bare, unpassivated (110) In0.5Ga0.5As, surface As atom (bonded to Ga and 2 In, and to Si of the adsorbate; 0.4 Å below the adsorbate-free surface's top heavy atom) beside reacted SiH2I2 (split into H2ISi (on As) and I (on In)), areal coverage of 0.69 per square nanometer by r2SCAN+rVV10 (remark: the alloy is an ordered stand-in; other products may be lower) => bond length d(As-Ga) 2.47 Å, smallest bond length d(As–In) 2.67 Å, longest As–In bond length 2.75 Å, distance from surface As to the bonded Si atom of the adsorbate 2.33 Å